Computed values

crystal	space group	case	theory	remark	result	experiment
B35 iron germanide	-	-	WC	-	density of states within about 0.4 eV of the Fermi level 0.870 states/eV per atom; spin polarisation near the Fermi level -56.62 %; largest spin moment on one atom 1.300 μB	ordered moment = 1.67 μB (hexagonal, for Fe, 4.2 K)
RbAuSe	#63	Pb replacing Au (Pb_Au), substituted fraction x = 1/8	r2SCAN	-	theoretical widest gap near the Fermi level 0.872 eV; theoretical gap between filled and empty levels 0.577 eV	-
chalcopyrite MgSiP2	I-42d	Nb substituting for Mg, 1 in 10	mBJ	-	net spin moment of the cell 1 μB; largest spin moment on one atom 0.697 μB	-
Zr5AlSn3	#193	neutral Sn self-interstitial (Sn_i), supercell of 36 atoms	r2SCAN	-	density of states within about 0.4 eV of the Fermi level 0.553 states/eV per atom	-
Sr2PdAuZn2	#26	-	r2SCAN	-	density of states within about 0.4 eV of the Fermi level 0.494 states/eV per atom; energy of mixing from SrPdZn and SrAuZn in the Pnma structure 4.304 meV/atom	-
MgHg2Zn2Se5	I-4m2	-	PBEsol+D3(BJ)	-	theoretical smallest direct gap 0.320 eV	-
CrAsTe	#29	(100) slab, film 12.6 angstroms in thickness	HSE12	-	electron affinity 4.65 eV	-
chalcopyrite CuAlSe2	I-42d	Te substituting for Al, 10% Te	HSE06	-	theoretical gap between filled and empty levels 0.909 eV; net spin moment of the cell 1 μB; largest spin moment on one atom 0.276 μB	-
MnIn2S2Se2	#8	Bi replacing Mn (Bi_Mn), substituted fraction x = 1/4	r2SCAN	-	density of states within about 0.4 eV of the Fermi level 0.196 states/eV per atom; spin polarisation near the Fermi level -5.29 %; net spin moment of the cell 4.921 μB; largest spin moment on one atom 4.244 μB	-
Ba2LaRuS3O3	Fmm2	-	SevenNet-l3i5 (machine-learned potential)	doubtful: the cell and its end members may not have kept one structure	energy of mixing from Ba2LaRuO6 and Ba2LaRuS6 in the Fm-3m structure 46.08 meV/atom	-
cubic Laves phase YbCo2	-	Mn replacing Co (Mn_Co), substituted fraction x = 1/16	MACE-MPA-0 (machine-learned potential)	-	substitution energy 0.38 eV	-
Cd3HgS3Te	Pmm2	-	mBJ	-	theoretical widest gap near the Fermi level 1.148 eV; theoretical gap between filled and empty levels 1.148 eV	-
Zr3Ru2NiGa3	P-62m	-	r2SCAN	-	volume 16.4 Å³ per atom	-
CaPdSn	P31m	Ag substituting for Pd (next to 6 Ca and 3 Sn), 1 in 9	MACE-MPA-0 (machine-learned potential)	-	substitution energy 0.91 eV	-
Sr4MgIn3	#166	-	PET-OMat-S (machine-learned potential)	-	formation energy -0.36 eV per atom	-
barium manganese niobate (Ba3MnNb2O9)	#164	neutral O vacancy defect (v_O) (next to 1 Mn and 1 Nb), 30-atom supercell, referenced to the pure elements	HSE06	doubtful: it includes the strain energy of another functional's geometry	formation energy 6.22 eV	-
Mn2CoZn	#99	(110) slab, film 4.0 angstroms in thickness	MACE-MPA-0 (machine-learned potential)	-	surface energy 1.63 J/m²	-
calcium iodide (CaI2)	#166	Te replacing I (Te_I), substituted fraction x = 1/24	r²SCAN+D3(BJ)	-	net spin moment of the cell 1 μB	-
K2VBr6	-	(111)-cut slab, ~12 Å thick, indexed on the ordered crystal's axes, outermost K replaced by Ag	PBEsol+DMFT	-	largest lasting moment of a d shell in the paramagnet 1.144 μB; largest instantaneous moment of a d shell 1.813 μB; mass enhancement of the quasiparticles 2.559	-
Co3SiGe	#8	-	PBEsol	-	density of states within about 0.4 eV of the Fermi level 0.583 states/eV per atom; energy of mixing from Co3Si2 and Co3Ge2 in the P-3m1 structure 14.04 meV/atom	-
Ca3Mg2In3	#71	(010) slab, film 7.4 angstroms in thickness	HSE12s	-	work function 3.27 eV	-
TlPdF3	#221	Hg replacing Tl (Hg_Tl), substituted fraction x = 1/8	r2SCAN	-	density of states within about 0.4 eV of the Fermi level 0.313 states/eV per atom	-
δ-Pd2Al3	-	(10-10) slab, film 10.9 angstroms in thickness	HSE06	-	work function 4.58 eV	-
In3Ga2As4Sb	#160	(11-20) slab, film 8.5 angstroms in thickness	PBEsol	-	surface energy 0.46 J/m²	-
Ba2CuGe3	#69	neutral Cu-on-Ge antisite defect (Cu_Ge) (site 1 of 2), 24-atom supercell, referenced to the pure elements	r2SCAN	-	formation energy 1.58 eV	-
ZrPt6Zn5	#65	-	HSE06	doubtful: it includes the strain energy of another functional's geometry	formation energy -0.82 eV per atom	-
Ga7As2Sb5	#119	neutral Ga vacancy defect (v_Ga) (site 3 of 4), 28-atom supercell, referenced to the pure elements	PBEsol	-	formation energy 2.45 eV	-
BaCuNiF6	#5	-	LDA	-	magnetic moment 0.33 μB per atom	-
cubic TiS2	Fd-3m	-	PBEsol	-	shear modulus (Hill average) 31.43 GPa; Young's modulus (Hill average) 78.86 GPa; elastic constant C11 83.69 GPa; elastic constant C12 38.47 GPa; elastic constant C44 39.19 GPa; Poisson's ratio (Hill average) 0.255	-
Au3CuIn2Sn6	P-3m1	(10-10) surface, 3.8 Å film	HSE06	-	theoretical band gap 0.00 eV	-
InSiTe3	#162	-	HSE06+D3(BJ)	-	theoretical widest gap near the Fermi level 0.978 eV; theoretical gap between filled and empty levels 0.978 eV	-
TaNbO5	#10	-	r2SCAN	-	lattice constant a 6.215 Å; lattice constant b 3.782 Å; lattice constant c 7.337 Å	-